compound & case & functional & remark & result \\
\hline
V_O in a-In-Si-Zn-O (In:Si:Zn = 3:1:2) & mean over sites & HISS & a learned potential made the glass; leaves out levels buried in the valence band, so may be too shallow; some of its traps are shallow in r2SCAN, and may ionise in a larger cell & filled KS defect level referenced to the conduction-band minimum, charge 0 -1.72 eV \\
H-occupied O vacancy in amorphous In-Zn oxide with In:Zn = 1:5 & mean over sites & r2SCAN meta-GGA & a learned potential made the glass; not checked against measurements; leaves out levels buried in the valence band, so may be too shallow; some of its traps are shallow in r2SCAN, and may ionise in a larger cell & filled KS defect level referenced to the conduction-band minimum, charge -1 0.10 eV \\
V_O in a-In-Mg-O (In:Mg = 5:1) & mean over sites & HSE06 (relaxed in HSE06) & a learned potential made the glass; probably too shallow; leaves out levels buried in the valence band, so may be too shallow; some of its traps are shallow in r2SCAN, and may ionise in a larger cell & filled KS defect level referenced to the conduction-band minimum, charge 0 -0.84 eV \\
V_O defect in amorphous SnO2 & mean over 16 sites with 3 Sn around the O site & HSE06 hybrid DFT & a learned potential made the glass; probably too shallow; leaves out levels buried in the valence band; some of its traps are shallow in r2SCAN, and may ionise in a larger cell & filled KS defect level referenced to the conduction-band minimum, charge 0 -0.88 eV \\
an O vacancy holding one H in amorphous In-Al-Zn oxide (In:Al:Zn = 3:1:2) & mean over sites & r2SCAN meta-GGA & a learned potential made the glass; not checked against measurements; leaves out levels buried in the valence band, so may be too shallow; some of its traps are shallow in r2SCAN, and may ionise in a larger cell & filled KS defect level referenced to the conduction-band minimum, charge -1 -0.21 eV \\
amorphous indium scandium oxide (In:Sc = 5:1 in atomic ratio) with interstitial hydrogen & mean over sites & HSE06 hybrid DFT & a learned potential made the glass; not checked against measurements; leaves out levels buried in the valence band, so may be too shallow; some of its traps are shallow in r2SCAN, and may ionise in a larger cell & filled Kohn-Sham defect level relative to the conduction band minimum, charge -1, as a hydroxyl beside two trapped electrons -0.85 eV \\
O-vacancy-bound H (one per vacancy) in a-In2O3 with 150 atoms per cell & mean over sites & HSE06 hybrid DFT & a learned potential made the glass; not checked against measurements; leaves out levels buried in the valence band, so may be too shallow; some of its traps are shallow in r2SCAN, and may ionise in a larger cell & filled KS defect level referenced to the conduction-band minimum, charge -1 -0.39 eV \\